First-principles data

| Compound | Symmetry | Case | Method | Largest host-atom relaxation distance [Å] |
|---|---|---|---|---|
| HfO₂ | Pbca | neutral O interstitial, supercell of 24 atoms | PBE | 0.736 |
| ω-WB₂ | - | neutral C in an interstitial position, supercell of 48 atoms | PBE | 0.771 |
| HfZrSe2Te2 | P3m1 | neutral H interstitial, 24-atom cell | PBE+D3(BJ) | 0.220 |
| Au | I4/mmm | neutral C in an interstitial position, +1.6% biaxial strain in the (001) plane, 27-atom supercell | PBEsol | 0.131 |
| ScAlCO | P63mc | neutral H interstitial, 32-atom cell | PBEsol | 0.116 |
| ZnSiSb₂ | R3m | neutral F in an interstitial position, supercell of 28 atoms | PBE | 1.256 |
| NbPS | Immm | neutral Li interstitial, 30-atom cell | r2SCAN | 0.210 |
| alpha-CsCl | - | neutral Cs interstitial, supercell of 32 atoms | PBEsol | 0.920 |
| HfTiSi2 | Pmc21 | neutral Ti interstitial, 32-atom cell | LDA | 0.727 |
| AlN | - | neutral Al interstitial, supercell of 36 atoms | PBE | 0.883 |
| GeSiS₄ | I-4 | neutral Si interstitial, supercell of 30 atoms | PBE | 1.846 |
| AuCu3-type YSn₃ | Pm-3m | neutral Sn interstitial, supercell of 32 atoms | r2SCAN | 0.539 |
| FeOCl-type TiNBr | - | neutral H in an interstitial position, supercell of 24 atoms | PBE+D3(BJ) | 0.198 |
| Ge₂Si₃ | R-3m | neutral F in an interstitial position, supercell of 30 atoms | PBEsol | 0.642 |
| Y₂Sc₃InN₆ | Cm | neutral In interstitial, supercell of 24 atoms | PBEsol | 2.640 |
| PbBr₂ | P3m1 | neutral Pb interstitial, supercell of 36 atoms | r2SCAN+rVV10 | 1.217 |
| paratellurite (TeO₂) | - | neutral O interstitial, supercell of 24 atoms | PBE | 0.329 |
| RbBiF₆ | R-3 | neutral F interstitial, +2% biaxial strain in the (0001) plane, 24-atom supercell | PBE | 0.812 |
| GaAs | - | neutral Cu in an interstitial position, supercell of 32 atoms | r2SCAN | 0.066 |
| Li₄SiO₄ | P-1 | neutral O vacancy (site 3 of 4), supercell of 54 atoms | PBE | 0.158 |
| hexagonal diamond Si | - | neutral H in an interstitial position, supercell of 36 atoms | r2SCAN | 0.424 |
| Cd₂Zn₃S₅ | Cm | neutral Zn interstitial, supercell of 30 atoms | PBE | 0.119 |
| willemite-II Si₃N₄ | - | neutral N interstitial, supercell of 28 atoms | PBEsol | 0.913 |
| Al₃In | I4/mmm | neutral C in an interstitial position, supercell of 36 atoms | PBEsol | 0.389 |
| 2H-MoSe₂ | - | neutral H in an interstitial position, supercell of 24 atoms | PBE+D3(BJ) | 0.053 |
| Pd₅CdAs | P4/mmm | neutral Cd interstitial, supercell of 28 atoms | r2SCAN | 0.139 |
| Ti₈Si₇Ge | C2/m | neutral H in an interstitial position, supercell of 32 atoms | PBEsol | 0.407 |
| Hf4CN3 | Pm-3m | neutral N interstitial, 32-atom cell | r2SCAN | 0.223 |
| Mg₅Zn₂O₇ | P-1 | neutral H in an interstitial position, supercell of 28 atoms | PBE | 0.240 |
| Cs₂AgInBr₃Cl₃ | Fmm2 | neutral In interstitial, supercell of 30 atoms | PBEsol | 1.106 |
| AlB2-type MnB₂ | - | neutral B interstitial, supercell of 24 atoms | PBE | 0.404 |
| Cd3ZnTe4 | P-43m | neutral Cd interstitial, 32-atom cell | r2SCAN | 0.215 |